Computed values

With DFT-HSE06, we obtain for Na substituting for Sb in Cu3SbSe4 [I-42m] (1 in 4) (remark: doubtful: this method may have relaxed the cell to another structure than the given one) a substitutional energy of 0.91 eV.
Calculations on an Al_Zn center in orthorhombic CdHgZn2Te4 [Pmm2, #25] (site fraction 1/8) with r2SCAN+SOC (remark: doubtful: it includes the strain energy of another functional's geometry) yield a substitutional energy of 0.82 eV.
Calculations on an O_F center (3-fold site) in monoclinic Rb3LuF6 [C2/m, #12] (site fraction 1/18) with r2SCAN+D3(BJ)-ATM yield a substitutional energy of 4.09 eV.
Calculations on a La_Ca center (next to 4 Au and 3 Pt) in orthorhombic Ca2PtAu [Amm2, #38] (site fraction 1/12) with DFT-PBEsol yield a substitutional energy of -0.38 eV.
With r2SCAN+rVV10, we obtain for a Cd_Mg center (site 2 of 3) in orthorhombic CaMg5Pt6 [Cmmm, #65] (site fraction 1/15) (remark: doubtful: it includes the strain energy of another functional's geometry) a substitutional energy of 0.70 eV.
With r2SCAN+SOC, we obtain for a B_Te center in tetragonal Nb5Te4 [I4/m, #87] (site fraction 1/12) a substitutional energy of 1.13 eV.
With DFT-HSE06, we obtain for a Te_Ti center in tetragonal strontium titanium oxide (site fraction 1/8) (remark: doubtful: it includes the strain energy of another functional's geometry) a substitutional energy of 9.12 eV.
Calculations on a C_N center in orthorhombic InGaNAs [Pmc2_1, #26] (site fraction 1/8) with r2SCAN+D4 yield a substitutional energy of 2.38 eV.
Calculations on a Ni_Co center in tetragonal CoPtPdCu [P4mm, #99] (site fraction 1/8) with r2SCAN+rVV10 (remark: doubtful: it includes the strain energy of another functional's geometry) yield a substitutional energy of -0.03 eV.
Calculations on an In_Mg center in monoclinic Mg2Sn2P3As [C2, #5] (site fraction 1/12) with TM (remark: doubtful: it includes the strain energy of another functional's geometry) yield a substitutional energy of 1.54 eV.
With DFT-PBEsol, we obtain for a S_Br center in a sheet of RhTeBr (site fraction 1/12) a substitutional energy of 0.92 eV.
Calculations on N substituting for O (site 2 of 3) in Pb3Hf2SnO9 [P3m1] (1 in 18) with BLYP (remark: doubtful: it includes the strain energy of another functional's geometry) yield a substitutional energy of 5.33 eV.
Calculations on a Hf_Sc center in tetragonal Sc2MnPd9 [P4/mmm, #123] (site fraction 1/4) with DFT-r2SCAN yield a substitutional energy of -0.19 eV.
Calculations on N substituting for C (4-fold site) in SnSi7C2Ge6 [Cm] (1 in 6) with DFT (LDA) (remark: doubtful: it includes the strain energy of another functional's geometry) yield a substitutional energy of -1.14 eV.
Calculations on an Ir_V center in trirutile WV2O6 (site fraction 1/8) with r2SCAN+D3(BJ)-ATM (remark: doubtful: it includes the strain energy of another functional's geometry) yield a substitutional energy of 5.12 eV.
Calculations on W substituting for Mo in V2MoSe6 [P-1] (1 in 4) with r2SCAN+SOC (remark: doubtful: it includes the strain energy of another functional's geometry) yield a substitutional energy of 0.48 eV.
With WC, we obtain for a Zn_In center in hexagonal InAl2C [P6_3/mmc, #194] (site fraction 1/8) (remark: doubtful: it includes the strain energy of another functional's geometry) a substitutional energy of 0.27 eV.
Calculations on an As_Se center (next to 4 In) in rhombohedral CaMnIn4Se8 [R3m, #160] (site fraction 1/16) with DFT-HSE06 (remark: doubtful: it includes the strain energy of another functional's geometry) yield a substitutional energy of 1.80 eV.
With TM, we obtain for a Te_Cl center (site 3 of 4) in triclinic SrCl4 [P-1, #2] (site fraction 1/24) (remark: doubtful: it includes the strain energy of another functional's geometry) a substitutional energy of 0.71 eV.
Calculations on a Cd_Li center in monoclinic LiTbCu2P2 [C2/m, #12] (site fraction 1/4) with PET-OMat-S (machine-learned potential) yield a substitutional energy of 2.08 eV.
Calculations on an As_S center in orthorhombic KInS [Cmcm, #63] (site fraction 1/12) with DFT-PBEsol (remark: doubtful) yield a substitutional energy of 1.99 eV.
Calculations on Cl substituting for Se (site 3 of 4) in MgCd5Se4Te2 [P3m1] (1 in 12) with DFT-r2SCAN yield a substitutional energy of 0.68 eV.
Calculations on Mn substituting for Ru in CaRuRhC2 [I-4m2] (1 in 5) with DFT-HSE06 yield a substitutional energy of 1.43 eV.
Calculations on a Hg_In center (9-fold site) in trigonal Y3PtIn5 [P31m, #157] (site fraction 1/15) with PET-OMat-S (machine-learned potential) yield a substitutional energy of -0.02 eV.